Simulation summary

Crystal & Symmetry & Functional & Remark & Magnetic moment per atom [Bohr magnetons per atom] \\
\hline
W12CrSc11O48 & P2/m, no. 10 & r2SCAN+U & - & 0.00 \\
V16InMg3O36 & P1, no. 1 & DFT-HSE06 & the magnetic order is undecided & 0.05 \\
Sn3Au2 & P63/mmc, no. 194 & r2SCAN+rVV10 & - & 0.00 \\
V15NbTi8O56 & R3, no. 146 & DFT-r2SCAN & - & 0.00 \\
Ga2CaP2 & P63/mmc, no. 194 & DFT-r2SCAN & - & 0.00 \\
stannite-type SnHgCu2S4 & - & r2SCAN+rVV10 & - & 0.00 \\
V5TlSe8 & Cm, no. 8 & r2SCAN+rVV10 & the magnetic order is undecided & 0.14 \\
Al2CaSr5O8F2 & Fmm2, no. 42 & DFT-r2SCAN & - & 0.00 \\
Pd5MgSe & P4/mmm, no. 123 & DFT-r2SCAN & - & 0.00 \\
In3AsSe3 & R3m, no. 160 & r2SCANh & - & 0.00 \\
TbNiBi & F-43m & DFT-r2SCAN & 4f moments left out & 0.00 \\
In23Se28 & Cm, no. 8 & r2SCAN+rVV10 & - & 0.00 \\
Zn2Ag9Ba & I41/amd, no. 141 & DFT-r2SCAN & - & 0.00 \\
Sn5S6 & C2/m, no. 12 & r2SCAN+rVV10 & - & 0.00 \\
In3YS6 & P21/m, no. 11 & DFT-r2SCAN & - & 0.00 \\
Y5Te7 & C2/m, no. 12 & DFT-r2SCAN & - & 0.00 \\
BiLu4P3 & I4/mmm, no. 139 & r2SCAN+rVV10 & - & 0.00 \\
MoTi4Ge3 & P6322, no. 182 & DFT-r2SCAN & - & 0.00 \\
CdNa2Te2 & Ibam, no. 72 & r2SCAN+rVV10 & - & 0.00 \\
Al2CuTi & P4/mmm, no. 123 & DFT-r2SCAN & - & 0.00 \\
Gd2HgS4 & Fd-3m & DFT-r2SCAN & the magnetic order is undecided & 0.00 \\
V3GaZn2O11 & P-1, no. 2 & DFT-r2SCAN & - & 0.00 \\
MgZr4C3 & P63/mmc & DFT-r2SCAN & - & 0.00 \\
Ga8AuCu7O16 & C2/m, no. 12 & r2SCANh & - & 0.00 \\
ferroelectric perovskite cadmium metatitanate & Pna21, no. 33 & DFT-r2SCAN & - & 0.00 \\
BeHg3Te4 & P-43m, no. 215 & DFT-r2SCAN & - & 0.00 \\
ordered Hg0.5Cd0.5Te & P-4m2, no. 115 & DFT-PBEsol & - & 0.00 \\
TcReTa2 & Fm-3m, no. 225 & DFT-r2SCAN & - & 0.00 \\
CuHf4Si3 & Pmm2, no. 25 & r2SCAN+rVV10 & - & 0.00 \\
Ti24CaBa15O64 & Cm, no. 8 & DFT-r2SCAN & - & 0.00 \\
spinel nickel orthogermanate & - & DFT-HSE06 & - & 0.00 \\
V47WN24 & Cm & DFT-r2SCAN & - & 0.00 \\